Computed values

According to rev-vdW-DF2, a Ta substitutional on Nb (TaNb) in Hf₃NbN₄ [R3̄m] (site fraction 1/4) has a DOS within ~0.4 eV of E_F of 0.321 states/eV per atom. At the DFT-PBEsol level, a Si substitutional on C (SiC) (site 3 of 3) in TaNb₅C₆ [P3̄m1] (site fraction 1/24) shows a DOS within ~0.4 eV of E_F of 0.347 states/eV per atom. According to DFT-HSE06, InB₃P₂As₂ [Amm2] (remark: doubtful: the average over energy may be far from the value at the Fermi level itself, and can even change the other way) has a DOS within ~0.4 eV of E_F of 0.011 states/eV per atom. At the TM level, V3Co [Pm-3n] shows a DOS within ~0.4 eV of E_F of 1.010 states/eV per atom. According to DFT-HSE06, MnFe₆Ga [P6̄m2] has a DOS within ~0.4 eV of E_F of 0.390 states/eV per atom, a near-E_F spin polarization of -47.78 % and a maximum atom-resolved spin moment of 3.998 μ_B. According to LAK, Ti₂TaSn [P4/mmm] has a DOS within ~0.4 eV of E_F of 0.716 states/eV per atom. According to vdW-DF2, Sr₁₀Bi₄O₃ [I4/mmm] has a DOS within ~0.4 eV of E_F of 0.476 states/eV per atom. At the DFT-r2SCAN level, a Zn substitutional on Cu (ZnCu) in NbCuAl₂ [P4/mmm] (site fraction 1/8) shows a DOS within ~0.4 eV of E_F of 0.247 states/eV per atom. At the HSEsol level, a Sc substitutional on Nb (ScNb) in Y₂NbIr₃ [P6₃/mmc] (site fraction 1/6) shows a DOS within ~0.4 eV of E_F of 0.482 states/eV per atom. At the N12 level, W₂B₂C [Imm2] shows a DOS within ~0.4 eV of E_F of 0.391 states/eV per atom. According to DFT-r2SCAN, a neutral Ge vacancy in La2Mn2CGe2 [C2/m] (28-atom cell) has a DOS within ~0.4 eV of E_F of 0.683 states/eV per atom, a near-E_F spin polarization of -7.81 %, a net spin magnetization integrated over the cell of 26.92 μ_B and a maximum atom-resolved spin moment of 3.301 μ_B. According to DFT-PBEsol, a W substitutional on Zr (WZr) in YZrCo₂ [P4/mmm] (site fraction 1/8) has a DOS within ~0.4 eV of E_F of 0.932 states/eV per atom, a near-E_F spin polarization of -4.50 %, a net spin magnetization integrated over the cell of 4.082 μ_B and a maximum atom-resolved spin moment of 0.327 μ_B. According to HSEsol, NbPt₉Ga₂ [P4/mmm] has a DOS within ~0.4 eV of E_F of 0.339 states/eV per atom. At the DFT-PBEsol level, In substituting for Al (next to 6 Al, 6 Ni and 2 Pt) in PtNi2Al3 [Pmmm] (1 in 12) shows a DOS within ~0.4 eV of E_F of 0.414 states/eV per atom. At the DFT-r2SCAN level, PdPtGe [P31m] shows a DOS within ~0.4 eV of E_F of 0.222 states/eV per atom. According to DFT-PBEsol, Zn substituting for Al (site 3 of 3) in MnCo3Al2 [P-3m1] (1 in 12) has a DOS within ~0.4 eV of E_F of 0.668 states/eV per atom, a near-E_F spin polarization of 51.93 %, a net spin magnetization integrated over the cell of 23.99 μ_B and a maximum atom-resolved spin moment of 2.665 μ_B. According to DFT-PBEsol, a F substitutional on N (F_{N}) (next to 2 Hf, 2 Ti and 2 V) in Hf₂Ti₃VN₆ [Pm] (site fraction 1/12) (remark: doubtful: the cell isn't fully relaxed) has a DOS within ~0.4 eV of E_F of 0.506 states/eV per atom, a net spin magnetization integrated over the cell of 0.000 μ_B and a maximum atom-resolved spin moment of 0.000 μ_B. At the DFT-r2SCAN level, Pd₅AuAs [P4/mmm] shows a DOS within ~0.4 eV of E_F of 0.490 states/eV per atom. At the DFT-HSE06 level, a neutral Pt vacancy (VPt) (next to 6 Fe and 6 Ni) in Fe₄Pt₃Ni₅ [Amm2] (24-site supercell) shows a DOS within ~0.4 eV of E_F of 0.254 states/eV per atom, a near-E_F spin polarization of -29.96 %, a net spin magnetization integrated over the cell of 37.46 μ_B and a maximum atom-resolved spin moment of 3.516 μ_B. According to DFT-PBEsol, B substituting for N (next to 2 Hf, 2 Nb and 2 Ti) in HfTi2NbN4 [Cmmm] (1 in 16) has a DOS within ~0.4 eV of E_F of 0.396 states/eV per atom. According to N12, CaIn6Sn [P4/mmm] (remark: doubtful) has a DOS within ~0.4 eV of E_F of 0.432 states/eV per atom. At the r2SCAN+rVV10 level, Si₃CGe₂ [P3m1] shows a DOS within ~0.4 eV of E_F of 0.103 states/eV per atom. At the DFT-PBEsol level, Ca substituting for Y (site 2 of 2) in Y3ScPt12 [P4/mmm] (1 in 6) shows a DOS within ~0.4 eV of E_F of 0.655 states/eV per atom. At the DFT-PBEsol level, NbAl₈ [C2/m] (close dopant pair) shows a DOS within ~0.4 eV of E_F of 0.472 states/eV per atom. At the SOGGA11 level, neutral Te on the Ti site (TeTi) in TiMoSe₃Te [P3m1] (24-site supercell) shows a DOS within ~0.4 eV of E_F of 0.326 states/eV per atom. According to DFT-HSE06, a Ta substitutional on In (TaIn) (site 2 of 3) in Pt₃In₂ [P6₃/mmc] (site fraction 1/16) has a DOS within ~0.4 eV of E_F of 0.205 states/eV per atom. At the DFT-r2SCAN level, a Ta substitutional on Mo (TaMo) in IrMoO₅ [Amm2] (site fraction 1/4) (remark: doubtful: the average over energy may be far from the value at the Fermi level itself, and can even change the other way) shows a DOS within ~0.4 eV of E_F of 0.256 states/eV per atom. At the DFT-PBEsol level, a neutral U vacancy (VU) in UIr₂Si₂ [I4/mmm] (30-site supercell) shows a DOS within ~0.4 eV of E_F of 1.287 states/eV per atom, a near-E_F spin polarization of 13.86 %, a net spin magnetization integrated over the cell of 3.202 μ_B and a maximum atom-resolved spin moment of 1.756 μ_B. At the DFT-HSE06 level, a neutral Cu vacancy (VCu) (next to 1 Au, 1 Cu and 6 Sn) in AuCuSn₂ [P3̄m1] (36-site supercell) shows a DOS within ~0.4 eV of E_F of 0.298 states/eV per atom. At the DFT-r2SCAN level, Ag₇AuAl₂Sb [Cm] shows a DOS within ~0.4 eV of E_F of 0.278 states/eV per atom, a G_H of 24.68 GPa, an E_VRH of 68.21 GPa, a Poisson's ratio (Voigt–Reuss–Hill average) of 0.382, a longitudinal sound velocity v_l (polycrystalline) of 3.661 km/s and a v_t (polycrystal) of 1.600 km/s. At the WC level, NiAg₂Cu₅ [R3m] shows a DOS within ~0.4 eV of E_F of 0.492 states/eV per atom, a near-E_F spin polarization of -15.55 % and a maximum atom-resolved spin moment of 0.251 μ_B. According to DFT-PBEsol, HfPt₆Ga [P4/mmm] has a DOS within ~0.4 eV of E_F of 0.471 states/eV per atom.